Computed values

[r2SCAN] Co2Al2Si3 (P-1): computed band gap = 0.00 eV